At the GLLB-SC level, Ba5 P4 (Cmce, #64) shows a theoretical energy gap of 2.33 eV.
According to PET-OMat-S (machine-learned potential), neutral interstitial hydrogen (H_i) in As1 P3 (R3, #146) (36-atom host supercell, As-rich regime) has a formation energy E_f of 0.47 eV.
According to GGA-PBEsol, the C8 La1 (10-10) surface (P6/mmm, #191) (8.6 Å slab) has an E_surf of 2.53 J/m^2.
According to r²SCAN+SOC, the ordered Ti2In0.5Ga0.5 (110) surface (C2/m, #12) (11.4 Å slab) has a work function of 3.26 eV.
At the LDA level, the (110) surface of YB6 (yttrium hexaboride) (Pm-3m, #221) (11.5 Å slab) shows a theoretical energy gap of 0.00 eV.
At the GGA-PBEsol level, a neutral H interstitial in CoPd7 (Fm-3m) (32-atom cell) shows a N(E) within ~0.4 eV of EF of 1.402 states/eV per atom, a spin polarization P close to the Fermi level of -40.16 %, a net spin magnetization integrated over the cell of 18.16 μ_B and a largest on-site spin moment of 2.192 μ_B.
At the MS-B86bl level, In2Al4N3P3 (P1) shows a N(E) within ~0.4 eV of EF of 0.089 states/eV per atom.
At the GGA-PBEsol level, a neutral V vacancy in VO (P4/nmm) (32-atom cell, O-rich) (remark: doubtful) shows a formation energy E_f of -5.96 eV.